Calculated properties

* low quartz (SiO2), defect pair of a substitutional F impurity at the O site and a substitutional Sn impurity at the Si site (FO–SnSi), charge 0, spin 1/2, about C1 symmetry, nucleus: O with 1 Si at 1.61 Å and 1 Sn at 1.96 Å, 1.96 Å from the atom with the most spin: r²SCAN on HSE06 geometries (remark: in a test radical the isotropic part was over 25% off the all-electron value) isotropic ¹⁷O hyperfine constant A_iso -53.8 MHz, anisotropic ¹⁷O hyperfine coupling constant b (A∥ = a + 2b) -19.8 MHz
* monoclinic HfO2 in P21/c, interstitial Ti, charge +3, spin 1/2, about C1 symmetry, nucleus: O with 1 Ti at 1.97 Å and 3 Hf at 2.14 to 2.23 Å, 1.97 Å from the atom with the most spin: DD-PBE0 on HSE06 geometries isotropic ¹⁷O hyperfine constant A_iso 2.05 MHz, anisotropic ¹⁷O hyperfine coupling constant b (A∥ = a + 2b) -4.07 MHz, ¹⁷O quadrupolar coupling constant CQ -1.33 MHz, site spin magnetisation (Voronoi-cell integration) 0.025 electrons